First-principles data

Formula & Symmetry & System & Functional & Result \\
\hline
stannite Cu2HgSiTe4 & - & - & r2SCAN+rVV10 & ΔH_f -0.13 eV atom⁻¹ \\
Cu5Zn4Al & P-3m1, No. 164 & - & DFT (r2SCAN) & average volume per atom 12.9 Å^3/atom \\
Ca2AlGeO6 & P21/c & (111) surface & r2SCAN+rVV10 & E_surf 1.27 J/m2 \\
Na3Li2SbO5 & C2/m & - & DFT (r2SCAN) & magnetic moment 0.00 μB/atom \\